DFT results

[r²SCAN on r²SCAN+rVV10 geometries] amorphous SiO2, reaction Si-O + H2S → Si-SH + H-O of one molecule with one Si-O bond, at one 1.64 Å bond picked for a low transition state, with the attacked Si bonded to 4 O, and the leaving O to 2 Si at an angle of 128° to the bond (remark: barely checked against measurements; a learned potential made the glass; probably about 0.2 eV too low, to judge by coupled cluster on molecules): transition state energy ETS (referenced to the free gas and pristine glass) = 1.32 eV, reaction barrier measured from the molecule's most stable state beside the bond = 1.40 eV
[RPBE//rev-vdW-DF2] scission of surface-bound CH₂NH into surface-bound CH₂ and NH on the N/Ti termination of TiN(100) (remark: the barrier may be too low, as DFT didn't follow the whole path): forward activation barrier from the adsorbed reactant = 1.72 eV, saddle-point energy with respect to the gaseous reactant = 1.24 eV
[ωB97X-D3(BJ)] gaseous CHF2Br⁺, doublet, cation of: bromodifluoromethane: Hirshfeld charge on C = 0.30 e, Hirshfeld charge on H = 0.14 e, Hirshfeld partial charge on each fluorine atom = 0.05 e, Hirshfeld charge on Br = 0.46 e, unpaired spin population on carbon from Hirshfeld analysis = 0.00, unpaired spin population on hydrogen from Hirshfeld analysis = 0.00
[LAK on r²SCAN geometries] amorphous phase of In-Ga-Zn-O with 5:1:6 cation stoichiometry, In atom (bonded to 6 O; 2.62 Å from the defect) at interstitial H (charge -1; as H on metal; nearest metals Zn at 1.7 Å, In at 2.0 Å, In at 2.6 Å, Zn at 3.0 Å and Ga at 3.1 Å) (remark: such values missed their lab check, which had only other elements; a learned potential made the glass; usually not the lowest form at this charge): ¹¹⁵In quadrupolar coupling constant C_Q = 184 MHz
[HSE06 on r²SCAN+rVV10 geometries] ytterbium-doped GaN, rocksalt phase, doping level 16.7% of cation sites, stress-free, one quasi-random Ga40Yb8N48 cell (remark: this method missed its lab check; 4f levels left out): computed energy band gap (counting any defect levels) = 2.50 eV
[RPBE on r²SCAN geometries] Ta [#229], Ruᵢ migration (remark: not checked against measurements; a lower path may be missing; activation energies built on it missed their lab check): migration barrier in all three dimensions = 0.28 eV
[RPBE ΔSCF on r²SCAN+rVV10 geometries] W(110) (clean surface), N atom (bonded to 2 C and Hf) of intact adsorbed Hf(NMe2)4, coverage 0.88 per nm² (remark: not checked against measurements; at best metastable, as a reacted form is lower; the hole is probably overscreened in this small cell; a charge-transfer final state, so the main line may lie higher): ΔBE(N 1s) vs. N bonded to 2 C and Hf in Hf(NMe2)4(g) after adding Φ of the adsorbate-free surface = 0.00 eV
[RPBE] interstitial C at the metastable form of the Σ5 (310)[001] symmetric tilt grain boundary in θ-CuAl2, one solute atom per 0.91 nm² (remark: not checked against measurements; a lower structure may exist): minimum segregation energy over all sites, referenced to an interstitial site in bulk CuAl₂ (negative = attractive) = -0.47 eV
[r²SCAN+rVV10] bare Ru(0001) slab, reaction Ta(NMe2)5 → C10H29N5Ta* + H* (by C-H scission; Ta(NMe2)5 = pentakis(dimethylamido)tantalum) at a full inhibitor layer of acetic acid (bound by AcOH → C2H3O2* + ½ H2; 7.6 per nm²), 1.57 nm² cell (remark: not checked against measurements; from a constrained structure, not a true saddle; the inhibitors move aside, over an unknown barrier): transition-state energy relative to the separated reactants = 4.13 eV, activation energy from the adsorbed state = 4.75 eV, ΔETS, inhibited minus uninhibited surface, each at its best site = 6.27 eV
[ωB97M-V/SMD//B3LYP-D4] second intermediate in the aqueous cleavage of the Si-O bond of Si(OH)3-OH by two HF, 3 further explicit waters, etchant at 1 mol/L, its parts already together, associative path; at this point: adduct: Si–O(leaving group) Wiberg bond index = 0.41, net atomic charge of the silicon centre from intrinsic atomic orbitals = 1.93 e, IAO partial charge of the leaving oxygen atom = -0.72 e, WBI(Si–F, new bond) = 0.51
[hybrid DFT (HSE06)] beta-Si₃N₄, substitutional aluminum on the silicon site adjacent to a missing nitrogen atom, charge +1, spin 1/2, on the N site with 3 Si at a mean 1.73 Å, about Cs symmetry, nucleus: N with 3 Si at 1.69 to 1.76 Å, 1.69 Å from the atom with the most spin (remark: this charge is never the stable one): p-orbital spin population in the atom's PAW sphere = 0.040 electrons
[r²SCAN+rVV10//rev-vdW-DF2] adsorbed layer of Ti atoms on Si/Ti-terminated Ti₅Si₃(0001), 1.44 nm² cell (remark: not checked against measurements; lies above a mixture of thinner and denser layers in rev-vdW-DF2; run without spin, with rev-vdW-DF2's change with spin added): mean formation energy per adsorbate at 6.9 per nm², against Ti(s) = 0.07 eV, mean formation energy per adsorbate at 8.3 per nm², against Ti(s) = 0.11 eV, mean formation energy per adsorbate at 9.7 per nm², against Ti(s) = 0.12 eV, mean formation energy per adsorbate at 11.1 per nm², against Ti(s) = 0.12 eV